{"compound": "In4Cu", "space_group": "Pm-3m", "method": "r²SCAN", "formation energy [eV/atom]": 0.1}
{"compound": "ZnSiN2", "space_group": "I-42d", "method": "GGA-PBEsol", "elastic Debye temperature [K]": 752.6}
{"compound": "HgIn4As4Se", "space_group": "R3m", "method": "GGA-PBEsol", "remark": "without LO-TO splitting", "highest zone-center phonon frequency [cm-1]": 219}
{"compound": "TaTl2FrO4", "space_group": "I-42m", "method": "GGA-PBEsol", "lowest optical phonon at the zone centre (negative if imaginary) [cm⁻¹]": -33.76, "mean electronic relative permittivity": 4.580, "long-wavelength refractive index (mean over directions)": 2.140}
{"compound": "SnCrO4", "space_group": "P2_13", "system": "fixed WSnO4 cell", "method": "r²SCAN", "lowest optical phonon at the zone centre (negative if imaginary) [cm⁻¹]": 41.81}
{"compound": "CrV3Zr4Ge4", "space_group": "C2/m", "method": "SevenNet-0 (machine-learned potential)", "elastic Debye temperature [K]": 308.1}
{"compound": "Li3Ga", "space_group": "Fm-3m", "system": "at 3 GPa", "method": "r²SCAN", "lowest optical phonon at the zone centre (negative if imaginary) [cm⁻¹]": 234.0}
{"compound": "Rb2P3N3", "space_group": "Fmmm", "method": "OFR2", "mean electron effective mass [m_e]": 0.27}